We ran r²SCAN+rVV10 on Zn₂Os₂LaC (P4/mmm) and found that its formation enthalpy is -0.21 eV atom⁻¹. We ran MACE-MPA-0 (machine-learned potential) on Ga₂Sc₅C₃ (R3̄m) and found that its formation enthalpy is -0.55 eV atom⁻¹. We ran PET-OMat-S (machine-learned potential) on W₇Ta₂ (P3̄m1) and found that its volume is 16.5 Å3/atom. When GaInY₄N₂ (P6̄m2) is calculated with MACE-MPA-0 (machine-learned potential) (remark: without LO-TO splitting), the highest-frequency Γ mode without LO–TO splitting is 305 cm-1. We ran r²SCAN-L on NbLi₃O₄ (I4̄2m) (with the lattice vectors of Li₃VO₄) and found that its calculated minimum vertical band gap is 5.414 eV. When C₅H₁₁NO₂ (P2₁/c) is calculated with r²SCAN+D3(BJ), the frequency of the lowest Γ-point optical mode (negative values denote imaginary frequencies) is 23.79 cm-1. We ran DFT-PBEsol on Mg4Ge3Se5Te2 (R3m) (-3% biaxial strain in the (0001) plane) and found that its directional harmonic mean hole mass ⟨1/mh*⟩⁻¹ is 0.426 mₑ, its strain energy per atom is 15.13 meV per atom and its avg. in-plane stress (+ = tension) is -3.713 GPa. We ran DFT-r2SCAN on LaCoH5 (Immm) (at 6 GPa) and found that its cell length a is 3.737 Å, its unit cell dimension b is 4.749 Å, its unit-cell edge length c is 6.537 Å, its density ρ is 5.809 g cm⁻³, its average nearest-neighbor distance is 1.701 Å and its shortest H–X distance (X in the first shell) is 1.533 Å. When AlGa₅N₃As₃ (P3m1) is calculated with DFT-r2SCAN, the volume is 16.5 Å3/atom. We ran r²SCAN+D3(BJ) on C₄H₆N₆O₃ (C2/c) (P = 3 GPa) (remark: doubtful) and found that its directional harmonic mean hole mass ⟨1/mh*⟩⁻¹ is 3.289 mₑ. We ran PET-OMat-S (machine-learned potential) on SnZn₂Ru₃ (P3̄m1) and found that its bulk modulus B0 is 177 GPa. We ran MACE-MPA-0 (machine-learned potential) on In₃P₂Sb (I4/mmm) and found that its elastic stiffness c44 is 16.00 GPa, its Poisson's ratio (Hill) is 0.308, its isotropic aggregate VP is 3.983 km/s, its shear sound speed (polycrystalline) is 2.099 km/s and its θD from elastic constants is 243.1 K. When B19 RhMo (-1% equibiaxial strain in (100)) is calculated with DFT-r2SCAN, the cell length a is 4.436 Å, the unit cell dimension b is 2.711 Å, the unit-cell edge length c is 4.768 Å, the density ρ is 11.52 g cm⁻³, the average nearest-neighbor distance is 2.703 Å and the shortest Mo–X distance (X in the first shell) is 2.703 Å. When Y₅SiS₄ (I4/m) is calculated with rMS-RPBEl (remark: doubtful: it includes the strain energy of another functional's geometry), the formation enthalpy is -1.78 eV atom⁻¹. We ran MS0 on TiSiO4 (I-4m2) and found that its formation enthalpy is -2.97 eV atom⁻¹. When SiH₃Cl (Cmc2₁) is calculated with rVV10, the formation enthalpy is -0.38 eV atom⁻¹. We ran DFT-r2SCAN on Nb₂Mg₃O₈ (C2/m) and found that its effective mass of electrons is 2.43 mₑ. We ran DFT-r2SCAN on HfAc₂N₂O₂ (I4/mmm) and found that its E_onset (α = 10 μm⁻¹) is 3.765 eV, its reflectance (589 nm) is 19.05 %, its refractive index at a wavelength of 589 nm is 2.507, its k at 589 nm is 0.300, its refractive index at a wavelength of 193 nm is 2.712 and its k at 193 nm is 1.056. When GeSbTe₃ (R3m) is calculated with rev-vdW-DF2, the near-Fermi-level density of states (DOS, window half-width ≈ 0.2 eV) is 0.558 states/eV per atom. When Sn₂VS₅Se (P3m1) is calculated with rev-vdW-DF2, the density ρ is 4.485 g cm⁻³, the average nearest-neighbor distance is 2.531 Å, the cell length a is 3.585 Å, the unit-cell edge length c is 17.55 Å and the average distance from the V site to its 6 nearest neighbors is 2.489 Å. When Sr₄SO₃ (P4̄3m) is calculated with DFT-HSE06 (remark: doubtful: it includes the strain energy of another functional's geometry), the formation enthalpy is -2.40 eV atom⁻¹. We ran DFT-r2SCAN on Nb₂Ta₉ (C2/m) and found that its near-Fermi-level density of states (DOS, window half-width ≈ 0.4 eV) is 1.286 states/eV per atom. When VNbTi₂O₈ (P2/m) is calculated with DFT-PBEsol, the volume is 10.6 Å3/atom. When AuSi4Sb2 (C2/m) (-2% biaxial strain in the (001) plane) is calculated with PET-OMAD-S (machine-learned potential), the volume is 20.7 Å3/atom. We ran r²SCAN+D3(BJ)-ATM+SOC on Cd3Be2Se4Te (Imm2) and found that its formation enthalpy is -0.68 eV atom⁻¹. We ran DFT-r2SCAN on Zn₁₁Mn₃ (Immm) and found that its calculated bandgap is 0.00 eV. We ran RPA@r²SCAN on PbSnAs₂ (R3m) (remark: doubtful: it includes the strain energy of another functional's geometry) and found that its formation enthalpy is 0.10 eV atom⁻¹. We ran PBEsol+SOC on Pt7Ni (Fm-3m) (-3% uniaxial strain along [111]) and found that its net spin moment is 0.16 Bohr magnetons per atom. When TaYS₄ (P2/m) is calculated with rVV10 (remark: without LO-TO splitting), the highest-frequency Γ mode without LO–TO splitting is 339 cm-1. We ran r²SCAN+rVV10 on In₂O₃ (Cmc2₁) and found that its effective mass of electrons is 0.29 mₑ. Experimentally, In2O3 (cubic, Ia-3) has an electron mass of 0.3 m_e. When BiAsO₄ (I4₁/amd) is calculated with DFT-PBEsol, the θD from elastic constants is 319.1 K. We ran BLYP on SnTe₂ (Pa3̄) (+3% equibiaxial strain in (111)) (remark: doubtful) and found that its near-Fermi-level density of states (DOS, window half-width ≈ 0.4 eV) is 0.486 states/eV per atom.